Simulation summary

Compound	Space group	Functional	Result
Pu2Ni4GaSi3	P-4m2	r²SCAN	magnitude of the Pu spin magnetic moment with spin-orbit coupling 4.42 Bohr magnetons
AlH5Sr	No. 57	r²SCAN	principal component of the electric field gradient at the strontium site 0.51 ×10²¹ V/m²; (Vxx − Vyy)/Vzz at the Sr site 0.27; Sr quadrupolar coupling constant CQ (absolute value) 3.73 MHz; frequency of the uppermost Sr NQR line 0.618 MHz; principal component of the electric field gradient at the aluminum site -2.62 ×10²¹ V/m²; (Vxx − Vyy)/Vzz at the Al site 0.16